When CuInSi2P4 (I-42m) is calculated with HSE06+D3, the calculated least direct gap is 1.17 eV, the calculated band gap with spin-orbit coupling is 0.99 eV, the density is 3.94 g/cm³ and the energy above competing phases is 53 meV/atom.
We ran r²SCAN on As3BiO9 (No. 164) and found that its net magnetic moment is 0.00 μB/atom.
When the (102) surface of ZnAl2GeAs4 (I-42m) (slab: large) is calculated with the study of adsorption in HSE06 (starting from r2SCAN's structures), the adsorption energy of H by HSE06 is -0.01 eV.
We ran r2SCAN+U on FeLi3NiO8Sc3 (No. 166) and found that its volume is 9.9 Å³/atom.